Computed values

With HSE, we obtain for a (110) slab of CoPt3 intermetallic (#47) (8.8 Å film) a net spin moment of 0.9 μB per atom. Calculations on a (100) slab of CaFeIrP2 (calcium iron iridium phosphide) (#119) (3.9 Å film) with PET-OMat-S (machine-learned potential) (remark: doubtful: the cells may differ in a second way, such as a distortion that only some of them made, so their differences needn't come from the stated change) yield a surface energy of 1.3 J/m^2. Calculations on a (11-20) slab of BeSrAsH (#156) (9.9 Å film) with r²SCAN+D3(BJ) yield a computed band gap E_g of 1.5 eV. Calculations on Y6Cu4AgAu (I4/mmm) with GGA-PBEsol yield a V/N of 21 A^3/atom. Calculations on calcium incorporated on the magnesium sublattice (CaMg) (next to 2 Ag, 6 Au and 6 Mg) in Mg3Au2Ag2 intermetallic (#12) (1 in 12) with GGA-PBEsol yield a density of states within about 0.4 eV of the Fermi energy of 0.285 states/eV per atom. Calculations on the (100) surface of CaMg5La2 (I4/mmm) (12.4 Å film) with HSE yield a computed band gap E_g of 0.0 eV. Calculations on a (100) slab of BaSrZnP2 (barium strontium zinc phosphide) (#36) (8.5 Å film) with sX-LDA yield an electron affinity χ of 2.6 eV. With HSE06+D3, we obtain for a sheet of Sb2SSe2 (R-3m) (2 layers) an electron affinity χ of 4.8 eV. Calculations on a (10-10) slab of ScGaO3 (scandium gallium oxide) (#194) (8.6 Å film) with r²SCAN+rVV10 yield a computed band gap E_g of 1.9 eV. With r²SCAN+rVV10, we obtain for a neutral As vacancy (site 2 of 2) in Ca3Sc2HfAs6 (C2/m) (36-atom cell) a density of states within about 0.4 eV of the Fermi energy of 0.285 states/eV per atom. Calculations on Ta10MoWCo8 (I4/mmm) with SevenNet-l3i5 (machine-learned potential) yield a Γ-point frequency of the computational cell's topmost phonon branch of 220.9 cm⁻¹ and a mixing energy relative to Ta5MoCo4 and Ta5WCo4 in the P4/mmm structure of -0.006 meV per atom. With BEEF-vdW, we obtain for Ir2CoZn intermetallic (#160) a density of states within about 0.2 eV of the Fermi energy of 0.851 states/eV per atom, a Fermi velocity averaged over the Fermi surface of 3.428 10⁵ m/s, a spin polarization around the Fermi energy of -25.34 % and a highest spin magnetic moment among all atomic sites of 1.739 μ_B.